Q: What does r²SCAN give for Pb7SSe4Te2 (R-3m) (-0.8% uniaxial strain along [11-20])?
A: The volume per atom is 30.4 Å³/atom.

Task: estimate the PBEsol result for Cu<sub>9</sub>Zn<sub>2</sub> (C2/m, no. 12).
Answer: volume per atom 11.7 Å³/atom

Q: What does PET-OMat-S (machine-learned potential) give for HfMnPd<sub>6</sub> (P4/mmm, no. 123)?
A: The volume per atom is 15.6 Å³/atom.

Q: What does CHGNet 0.3.0 (machine-learned potential) give for Ni<sub>2</sub>MnGa (I4/mmm, no. 139) (under 10 GPa)?
A: The volume per atom is 11.3 Å³/atom.